DFT results

B3LYP-D4/C-PCM run on transition structure of aqueous Nb-O bond scission by water in the NbO(OH)2-ONbO(OH)2 cluster representing Nb2O5, 3 further explicit waters, in pure water, hydrolysis; at this point: Nb-O breaks finished: imaginary frequency magnitude = 80 cm-1
ωB97X-D3(BJ) run on the transition state of the gas-phase abstraction Cu(P(CH3)3)(acac) + CH3 → Cu(CH3C(O)CHC(CH2)O)(P(CH3)3) + CH4, doublet path; acac: acetylacetonate finished: imaginary frequency magnitude = 1672 cm-1, q_Hirshfeld (first reactant fragment) = -0.01 e, N_α − N_β on the first reactant fragment = 0.46
ωB97X-D3(BJ) run on transition state for the abstraction channel leading to W(CH2)(CH3)5 + NH3 in the gas-phase reaction of W(CH3)6 with NH2, doublet path finished: imaginary frequency magnitude = 1692 cm-1, q_Hirshfeld (first reactant fragment) = 0.05 e, N_α − N_β on the first reactant fragment = 0.45
ωB97X-D3(BJ) run on the transition state of the gas-phase ligand exchange WBr5 + SiCl4 → WBr4Cl + SiBrCl3, doublet path finished: imaginary frequency magnitude = 62 cm-1, q_Hirshfeld (first reactant fragment) = 0.07 e, N_α − N_β on the first reactant fragment = 0.96